{"formula": "MoNbSeTe3", "sg": "P3m1", "case": "in the unit cell of MoVSeTe3", "xc": "rVV10", "DOS within ~0.4 eV of EF [states/eV per atom]": 0.523, "spin polarization around the Fermi energy [%]": -4.52, "maximum local spin moment [Bohr magnetons]": 0.332}
{"formula": "CdPbCl6", "sg": "R-3", "xc": "mBEEF", "E_form [eV per atom]": -0.9}
{"formula": "C14H12Cl6Si2", "sg": "P-1", "case": "(001) biaxial strain, ε = +1.5%", "xc": "r2SCAN+D3(BJ)", "remark": "doubtful", "hole effective mass (harmonic mean over directions) [m₀]": 5.344}
{"formula": "CoPt2Cu", "sg": "P4/mmm", "xc": "DFT (PBEsol)", "E_form [eV per atom]": -0.1}